First-principles data

Y5InAl4 in P4/mmm, neutral Y vacancy (site 1 of 3), 40-atom cell, from the pure elements by MS0 (remark: doubtful: it includes the strain energy of another functional's geometry) => formation energy 1.5 eV
Ba2CuAuO4 in P4/mmm, neutral Cu interstitial, 32-atom cell, from the pure elements by BLYP (remark: doubtful: it includes the strain energy of another functional's geometry) => formation energy 0.7 eV
In₃PAs₂ in No. 8, neutral In interstitial (Inᵢ), 36 atoms per supercell, pure elements as reference by PBEsol+D3(BJ) (remark: doubtful: it includes the strain energy of another functional's geometry) => formation energy 1.3 eV
CuCo₂O₄ spinel, neutral F at an interstitial site (Fᵢ), 28 atoms per supercell, pure elements as reference by r2SCAN+rVV10 (remark: doubtful: it includes the strain energy of another functional's geometry) => formation energy 0.1 eV